DFT results

Al<sub>x</sub>Ga<sub>1−x</sub>N (x = 0.9375)/Al<sub>x</sub>Ga<sub>1−x</sub>N (x = 0.0625) grown on GaN(0001)
functional: HSE06 with spin–orbit coupling
remark: this method failed a lab check: barrier for holes
hole barrier from the first layer into the second: -0.432 eV

Al<sub>0.1875</sub>Ga<sub>0.8125</sub>As<sub>0.8125</sub>P<sub>0.1875</sub>/ZnSe grown on Ge(110)
functional: HSE06 with spin–orbit coupling
hole barrier from the first layer into the second: 0.824 eV
computed first layer's gap: 1.662 eV
computed second layer's gap: 2.319 eV

Zn<sub>0.875</sub>Mg<sub>0.125</sub>S<sub>0.9375</sub>Te<sub>0.0625</sub>/AlP grown on AlP(110)
functional: HSE06 with spin–orbit coupling
hole barrier from the first layer into the second: -0.380 eV
computed first layer's gap: 2.902 eV
computed second layer's gap: 2.250 eV

PbSnO<sub>3</sub>/KNbO<sub>3</sub> grown on PbSnO<sub>3</sub>(001)
functional: a dielectric-dependent hybrid with spin–orbit coupling
hole barrier from the first layer into the second: 0.321 eV
computed first layer's gap: 3.003 eV
computed second layer's gap: 2.748 eV

In<sub>0.125</sub>Ga<sub>0.875</sub>As<sub>0.4375</sub>P<sub>0.5625</sub>/Zn<sub>x</sub>Cd<sub>1−x</sub>S (x = 0.375) grown on GaAs(110)
functional: HSE06 with spin–orbit coupling
hole barrier from the first layer into the second: 1.261 eV
computed first layer's gap: 1.611 eV
computed second layer's gap: 2.442 eV

Y<sub>x</sub>Bi<sub>1−x</sub>ScO<sub>3</sub> (x = 0.5)/KNbO<sub>3</sub> grown on SrTiO<sub>3</sub>(001)
functional: a dielectric-dependent hybrid with spin–orbit coupling
hole barrier from the first layer into the second: 1.066 eV
computed first layer's gap: 4.160 eV
computed second layer's gap: 2.983 eV

SrSn0.5Ti0.5O3/AgTaO3 on PrScO3(001)
functional: a dielectric-dependent hybrid with spin–orbit coupling
hole barrier from the first layer into the second: -0.913 eV
computed first layer's gap: 5.014 eV
computed second layer's gap: 3.173 eV

Zn0.6875Mg0.3125S0.1875Se0.8125/Ge on GaAs(110)
functional: HSE06 with spin–orbit coupling
hole barrier from the first layer into the second: -1.971 eV
computed first layer's gap: 2.725 eV
computed second layer's gap: 0.711 eV

Ba0.5Pb0.5Hf0.75Sn0.25O3/Sr0.5Pb0.5SnO3 on NdScO3(001)
functional: a dielectric-dependent hybrid with spin–orbit coupling
hole barrier from the first layer into the second: -0.073 eV
computed first layer's gap: 4.142 eV
computed second layer's gap: 3.345 eV

Al<sub>x</sub>Ga<sub>1−x</sub>As (x = 0.75)/Ge grown on Cd<sub>0.1875</sub>Mg<sub>0.8125</sub>S(110)
functional: HSE06 with spin–orbit coupling
hole barrier from the first layer into the second: -1.099 eV
computed first layer's gap: 1.964 eV
computed second layer's gap: 0.604 eV

K<sub>0.5</sub>Na<sub>0.5</sub>Ta<sub>0.25</sub>Nb<sub>0.75</sub>O<sub>3</sub>/LaScO<sub>3</sub> grown on Ba<sub>0.5</sub>Ca<sub>0.5</sub>SnO<sub>3</sub>(001)
functional: a dielectric-dependent hybrid with spin–orbit coupling
hole barrier from the first layer into the second: 0.212 eV
computed first layer's gap: 2.987 eV
computed second layer's gap: 6.177 eV

Ba<sub>0.5</sub>Sr<sub>0.5</sub>Hf<sub>0.25</sub>Sn<sub>0.75</sub>O<sub>3</sub>/SrSn<sub>x</sub>Ti<sub>1−x</sub>O<sub>3</sub> (x = 0.75) grown on SrSn<sub>0.75</sub>Ti<sub>0.25</sub>O<sub>3</sub>(001)
functional: a dielectric-dependent hybrid with spin–orbit coupling
hole barrier from the first layer into the second: -0.165 eV
computed first layer's gap: 5.158 eV
computed second layer's gap: 5.160 eV